Computed values

## Bi3NbO7 (C2221)
hybrid DFT (HSE06) results
remark: doubtful: it includes the strain energy of another functional's geometry
ΔHf: -1.72 eV atom⁻¹

## Ta2NbW5 intermetallic (No. 38)
hybrid DFT (HSE06) results
remark: doubtful: it includes the strain energy of another functional's geometry
ΔHf: -0.09 eV atom⁻¹

## FeCo2Ni9 intermetallic (No. 123)
DFT (r2SCAN) results
ΔHf: -0.03 eV atom⁻¹

## beryllium mercury zinc sulfide BeHgZn3S5 (No. 44)
DFT-PBEsol results
ΔHf: -0.70 eV atom⁻¹

## barium titanium tin oxide Ba2TiSnO6 (No. 123)
DFT (LDA) results
ΔHf: -3.10 eV atom⁻¹

## zirconium vanadium telluride ZrV2Te4 (No. 12)
DFT-PBEsol results
ΔHf: -0.51 eV atom⁻¹

## C4SiTiW2 (No. 156)
OFR2 results
ΔHf: 0.14 eV atom⁻¹

## RbTlZn2As2 (P-3m1)
DFT-PBEsol results
ΔHf: -0.23 eV atom⁻¹

## C2H6ISb (No. 61)
rVV10 results
ΔHf: -0.21 eV atom⁻¹

## ordered Sn0.25Si0.75S2 (No. 5)
DFT (r2SCAN) results
ΔHf: -0.69 eV atom⁻¹

## BaSr3Pd intermetallic (No. 107)
AM05 results
ΔHf: -0.24 eV atom⁻¹

## TiNi3 intermetallic (No. 225)
DFT (r2SCAN) results
ΔHf: -0.28 eV atom⁻¹
measured: TiNi3 (hexagonal, P63/mmc): formation enthalpy -139.3 kJ/mol (298 K)